In-Ga-Zn oxide (amorphous, 2:1:2 metal atomic ratio), In atom (neighbours O at 2.12, 2.14, 2.20 and 2.38 Å; H at 1.74 Å; nearest metal Zn at 3.10 Å; 1.74 Å from the defect) at an O vacancy holding one H (charge -1; as H on metal; the missing O was bonded to 3 In; nearest metals In at 2.1 Å, In at 2.1 Å, In at 2.2 Å, Ga at 3.3 Å and In at 3.3 Å)
functional: r2SCAN ΔSCF
remark: not checked against measurements; a learned potential made the glass; metals trap two of the electrons, and in HSE06 such forms are almost never as stable as charge +1; without the cell's charged background, about 0.2 eV higher per unit of positive charge
ΔEB(In 3d) with respect to the pristine-film In average: -0.12 eV

tetragonal (P42/nmc) ZrO2 with Ti on 18.8% of the cation sites, stress-free, one quasi-random Zr26Ti6O64 cell
functional: PBEsol
remark: the same calculation in r2SCAN+rVV10 missed its lab check; the tetragonal cell is distorted, and is tetragonal only on average
relative energy with respect to the ferroelectric Pca2_1 phase: 0.3 meV per formula unit

a single Rh adatom on bare GaN(10-10)
functional: transition-state theory on r2SCAN+rVV10
remark: this method missed its lab check on barriers; the search for paths was incomplete
rate constant k_hop(25 °C) per path, easiest direction: 1.9e+09 s⁻¹
rate constant k_hop(100 °C) per path, easiest direction: 7.7e+09 s⁻¹
rate constant k_hop(250 °C) per path, easiest direction: 3.7e+10 s⁻¹
rate constant k_hop(400 °C) per path, easiest direction: 8.7e+10 s⁻¹

amorphous SiO2 with 4.1 OH per nm², reaction O-H* + SiMe3Cl → O-SiMe2Cl* + CH4 (first ligand exchange), 1.45 nm² cell
functional: transition-state theory on RPBE//r2SCAN+rVV10
remark: r2SCAN+rVV10 missed its lab check on barriers; one patch of a glass that a learned potential made
log rate (base 10, s⁻¹ per free site) with the gas at 1 Torr as the initial state, at 100 °C: -28.8
log rate (base 10, s⁻¹ per free site) with the gas at 1 Torr as the initial state, at 200 °C: -22.7
log rate (base 10, s⁻¹ per free site) with the gas at 1 Torr as the initial state, at 300 °C: -18.6
log rate (base 10, s⁻¹ per free site) with the gas at 1 Torr as the initial state, at 400 °C: -15.8

gas-phase dissociative electron attachment e⁻ + TeCl(NHMe) → Te(NHMe) + Cl⁻
functional: CCSD(T)//ωB97X-D3(BJ)
remark: not checked against measurements
0 K thermochemical limit for the reaction: -0.76 eV

As substituting for Si at the coincidence interface of C54 TiSi2(001) with bcc Ta(110), 1.18 nm²/solute atom, surface cells 6:15, twist θ = 10.7°, ε(Ta) = 1.6% and 0.2%, a < b < c
functional: r²SCAN
remark: this method missed its lab check; an idealized interface, with no sites tried inside the Ta; the conductor would break within itself first
Rice-Wang ΔW_sep per solute, solute retained on the cleaved TiSi2 surface (< 0 embrittling): -0.67 eV
segregation-induced change in W_sep per unit area (solute staying on the TiSi2 fracture surface): -0.09 J m-2

gaseous TiF4(AsH3)⁻, doublet, anion of: (arsine)tetrafluorotitanium
functional: ωB97X-D3(BJ)
zero point energy (ZPE): 0.852 eV

a single Co adatom on monolayer WS2
functional: transition-state theory on r2SCAN+rVV10
remark: this method missed its lab check on barriers
rate constant k_hop(25 °C) per path, easiest direction: 0.0099 s⁻¹
rate constant k_hop(100 °C) per path, easiest direction: 8.9 s⁻¹
rate constant k_hop(250 °C) per path, easiest direction: 21000 s⁻¹
rate constant k_hop(400 °C) per path, easiest direction: 1.5e+06 s⁻¹

reaction SiF* + H* → HF* + Si* on Si-terminated hexagonal MoSi2(10-11)
functional: optB88-vdW//rev-vdW-DF2
remark: the same calculation in rev-vdW-DF2 missed its lab check
activation energy relative to the separately adsorbed reactants: 2.00 eV

gaseous NiCl, name: nickel monochloride
functional: ωB97M-V//ωB97X-D3(BJ)
remark: not checked against measurements; an electronic state is unsure; a ground state's spin is unsure
EA (adiabatic): 1.34 eV

hydroxylated α-Al2O3(0001) with 15.3 bridging OH/nm², reaction O-H* + SiPh(OMe)3 → O-SiPh(OMe)2* + MeOH (first ligand exchange), periodic surface cell, 1.37 nm²
functional: rev-vdW-DF2//r2SCAN+rVV10
remark: not checked against measurements
adsorption energy before reaction (negative if bound): -1.01 eV
net reaction energy including product desorption, from separated reactants to separated products: -0.45 eV
reaction energy for the lowest-energy site found, between separated reactants and separated products: -0.63 eV
product-complex energy relative to the separated reactants (products adsorbed, not yet desorbed): -1.19 eV
ΔE_des of the gaseous product: 0.74 eV

gas-phase ion-pair formation e⁻ + ZrCl3(SMe) → ZrCl2(SMe)⁺ + Cl⁻ + e⁻
functional: CCSD(T)//ωB97X-D3(BJ)
remark: not checked against measurements
0 K thermochemical limit for the reaction: 8.71 eV

gas-phase reaction HfCp2Me2 + HF → HfCp2MeF + CH4
functional: transition-state theory on CCSD(T)//PBE0-D3(BJ)
remark: not checked against measurements; the reactants first form a complex; the barrier from the reactants' complex may be much higher
log10 of the rate per molecule in s⁻¹ at a co-reactant partial pressure of 100 Pa and 200 °C: 1.5
log10 of the rate per molecule in s⁻¹ at a co-reactant partial pressure of 100 Pa and 300 °C: 1.6
log10 of the rate per molecule in s⁻¹ at a co-reactant partial pressure of 100 Pa and 400 °C: 1.7

Mn-substituted m-phase ZrO2 (P21/c) with a Mn cation fraction of 3.12% and a compensating O-vacancy fraction of 1.56%, stress-free, Zr31MnO63 SQS supercell, one configuration
functional: PBEsol
remark: not checked against measurements
relative energy with respect to the ferroelectric Pca2_1 phase: -47.8 meV per formula unit

a regular O atom near the interface of amorphous Al2O3 on amorphous In3GaZn2O8, 0.6 Å into the amorphous In3GaZn2O8 from interface 2, total charge +1, reaction: O-H → H on another O, sought towards the channel's middle
functional: r²SCAN
remark: one path at one site in one model; not checked against measurements
forward energy barrier: 0.21 eV
reverse energy barrier: 0.57 eV
energy of the final state relative to the initial state: -0.35 eV

hydroxylated monoclinic HfO2(001) slab carrying 7.6 bridging OH groups per square nanometer, band of the bend of OH bonded to two Hf (mixed with the bend of OH bonded to three Hf; the 4th highest in wavenumber of 5 such; one mode per cell) at the reacting site after the step O-H* + HfCl4 → O-HfCl3* + HCl, supercell cross-section 1.1 nm²
functional: PBEsol
remark: not checked against measurements; the product may have lower forms; less sure, as it couples to atoms that were held; rough, from few k-points
IR intensity per cell summed over both in-plane directions: 54 km/mol

wurtzite GaN with 16.7% Y on the cation sublattice, unstressed, one Ga40Y8N48 SQS, uniform polarity inversion across the flat-layer hexagonal state
functional: r²SCAN
ferroelectric polarization Ps along c, half of the total reversal 2P_s: 120.0 μC cm⁻²

InP in F-43m, coherent twin boundary on (111), a rotation twin, under 2% tensile biaxial strain in the plane
functional: r²SCAN
remark: not checked against measurements
planar fault energy: 13.1 mJ/m²

gaseous ZrF(NMe2)2⁺, singlet, cation of: bis(dimethylamido)fluorozirconium
functional: ωB97X-D3(BJ)
zero point energy (ZPE): 4.551 eV

amorphous-phase In2O3, 108 O atoms, quenched sample no. 2, free of defects
functional: HSE06 on r2SCAN geometries
remark: such values missed their lab check; a learned potential made the glass
mean abs(C_Q) of O-17 over all sites: 3.51 MHz
site-averaged magnitude of the ¹⁷O NMR quadrupolar coupling C_Q (45 sites with 3 metal atoms in the first coordination shell): 5.06 MHz
site-averaged magnitude of the ¹⁷O NMR quadrupolar coupling C_Q (62 sites with 4 metal atoms in the first coordination shell): 2.41 MHz

cation-terminated In0.5Ga0.5As(001)/Al2O3 heterostructure, O atom (bonded to 4 Al at 1.88 to 1.97 Å; 2.6 Å into the amorphous Al2O3 from the interface) in a stack
functional: HSE06 ΔSCF
remark: atoms' shifts narrowly missed their lab check; one small model of the interface; the alloy is an ordered stand-in
O 1s BE shift (reference: mean peak position inside the amorphous Al2O3 film): -0.31 eV

binding of the C2H4NO2⁻ anion to [Zn(H2O)6]²⁺ yielding [Zn(C2H4NO2)(H2O)4]⁺ + 2 H2O in water, ligand, in any protonation state: acetohydroxamate
functional: ωB97M-V/SMD//B3LYP-D4 with 12 explicit outer waters
remark: this method missed its lab check; the method's mean absolute error on like measurements is 1.8 log units
log K for binding at 25 °C: 7.5
standard Gibbs free energy of reaction at 25 °C: -42.6 kJ/mol

beta-Si3N4, Ti at an interstitial site (Ti_i), total magnetization (μB): 2 for q = 0, 1 for q = -1, metastable minimum for q = -1
functional: HSE06
remark: one charge is never the lowest (negative U); such barriers missed their lab check, and real ones can be far lower
ΔEb for electron capture, q = 0 (classical, from potential energy curves along the configuration coordinate): 0.02 eV
electron capture barrier from Marcus theory (initial charge state 0): 0.03 eV

N occupying the oxygen site in amorphous 10:1:1 In-Ga-Zn oxide, average over sites
functional: HSE06
remark: a learned potential made the glass; not checked against measurements, and a related check on crystals missed; a single hole may be bound too weakly
effective correlation energy U: 0.02 eV

amorphous HfO2/amorphous SiO2 heterostructure, O atom (bonded to 2 Si at 1.64 to 1.81 Å and 1 Hf at 2.21 Å; 2.2 Å from the defect's centre; 1.8 Å into the amorphous SiO2 from the interface) at interstitial H (charge -1; 0.9 Å into the amorphous SiO2 from the interface) in a stack
functional: r2SCAN ΔSCF on HSE06 geometries
remark: atoms' shifts narrowly missed their lab check; one small model of the interface; includes this model's interface dipole
O 1s BE shift (reference: mean peak position inside the amorphous HfO2, defect absent): 1.42 eV

perovskite (SrTiO3)_4 cell with Y occupying 1 and Ta occupying 1 of the Ti positions, most stable configuration found, fully relaxed, P1 symmetry, pseudocubic a ≤ b ≤ c, clamped single-domain values at 0 K
functional: r2SCAN+rVV10 with PBEsol's Born charges and ε∞
remark: this method missed its lab check; the field probably drives it into or near another form; the cell is polar, so this may be a frozen ferroelectric's response; omits the quantum motion that keeps real SrTiO3 non-polar
effective k value along a over ±1 MV/cm: 109
field-induced polarization along a at 1 MV/cm (stiffer sense): 5.44 μC cm⁻²
ESD at 1 MV/cm along a (stiffer bias polarity): 2.49 J/cm³
field-induced polarization along a at 1 MV/cm (softer sense): 13.66 μC cm⁻²
a-axis stored energy density U at 1 MV/cm for the softer polarity: 6.77 J/cm³

gaseous FeOCl2, name: dichlorooxoiron
functional: ωB97M-V//ωB97X-D3(BJ)
remark: not checked against measurements
vertical electron affinity: 3.73 eV
EA (adiabatic): 4.27 eV

non-crystalline In-Zn oxide of metal composition In:Zn = 1:2, Zn atom (bonded to 4 O; 3.47 Å from the defect) at interstitial H (charge -1; as a hydroxyl; nearest metals Zn at 2.5 Å, Zn at 2.5 Å, Zn at 2.7 Å, In at 2.9 Å and Zn at 3.1 Å)
functional: HSE06 on r2SCAN geometries
remark: such values missed their lab check; a learned potential made the glass; it may ionize in a larger cell; metals trap two of the electrons, and in HSE06 such forms are almost never as stable as charge +1; includes a lasting rearrangement of the glass
⁶⁷Zn quadrupole coupling C_Q (eQV_zz/h): -12.1 MHz

O vacancy in freestanding monolayer BiOCl
functional: r2SCAN+rVV10
remark: not checked against measurements
neutral defect formation energy referenced to O2 gas: 4.26 eV

the aqueous oxidation of the Ge-Si bond of GeH2(SiH3)-SiH3 (a cluster model of SiGe) by HO2⁻, 1 further explicit water, etchant at 1 mol/L, multistep oxidation
functional: DLPNO-CCSD(T)/CBS//B3LYP-D4 plus ωB97M-V/SMD solvation
remark: this method missed its lab check; the change with temperature is unreliable; with so few waters the separated reactants lie too high, so the etchant seems too reactive; ωB97M-V's barriers for Ge and SiGe are far above those from measured etch rates
log10 of the per-bond transition state theory rate in s⁻¹ at 80 °C in 1 M etchant: 7.0

bare Mo(110), Al atom (in C2H6Al; bonded to 2 C, and to 3 Mo of the surface) of the adsorbed product of the step AlMe3 → AlMe2* + Me*, coverage 0.89 per nm²
functional: r2SCAN ΔSCF on r2SCAN+rVV10 geometries
remark: not checked against measurements; the product may have lower forms
core-level Al 2p3/2 binding-energy shift (relative to Al bonded to 3 C in gaseous AlMe3, after adding the adsorbate-free surface's work function): -2.51 eV
initial-state part of the Al 2p3/2 shift (relative to Al bonded to 3 C in gaseous AlMe3, after adding the adsorbate-free surface's work function): 0.93 eV
final-state (screening) part of the Al 2p3/2 shift (relative to Al bonded to 3 C in gaseous AlMe3, after adding the adsorbate-free surface's work function): -3.44 eV

neutral N atom interacting with a neutral Sn atom in vacuum, vs. Ecm, classical scattering on the repulsive part of V(r), lowest state found
functional: scalar-relativistic LDA
remark: not checked against measurements
diffusion cross section at 100 eV: 2.88 Å²
diffusion cross section at 300 eV: 1.67 Å²
diffusion cross section at 1000 eV: 0.824 Å²
diffusion cross section at 3000 eV: 0.367 Å²